First-principles data

rev-vdW-DF2 run on single Cu adatom on a free monolayer of MoS2, with one top S in 16 missing, prior to any reaction with the substrate (remark: the same calculation in r2SCAN+rVV10 missed its lab check) finished: binding energy relative to the free atom (positive = bound) = 2.89 eV